Q: What does HSE06+D3(BJ) give for Al₂ZrN₂ [R-3m]?
A: The theoretical band gap is 0.0 eV.